DFT results

Q: What does WC give for cadmium dolomite (MgCdC2O6) (+1.8% [1-100]/[0001] shear strain) (remark: doubtful)?
A: The mean electron mass is 0.91 electron masses.

Q: What does PBE give for Cs4PbCl6 (space group R-3c) (-1.6% equibiaxial strain in (11-20))?
A: The mean electron mass is 1.18 electron masses.

Q: What does PBE give for HZO (space group Pc) (-1% equibiaxial strain in (010)) (remark: doubtful)?
A: The mean electron mass is 2.39 electron masses.

Q: What does PBEsol give for Ga3AlO6 (space group Cm) (-1% equibiaxial strain in (001))?
A: The mean electron mass is 0.28 electron masses.